{"formula": "Co1 Pt4", "sg": "#139", "xc": "DFT (r2SCAN)", "site moments (Co) [μB]": 2.27}
{"formula": "C1 In1 Ti6", "sg": "#148", "xc": "DFT (r2SCAN)", "site moments (Ti) [μB]": 0.07}
{"formula": "Al1 Eu2 Li1 Si2", "sg": "#72", "xc": "DFT (r2SCAN)", "site moments (Eu) [μB]": 6.83, "site moments (Si) [μB]": -0.09}
{"formula": "Al1 Nb6 Sn1", "sg": "#200", "xc": "DFT (r2SCAN)", "site moments (Nb) [μB]": 0.11}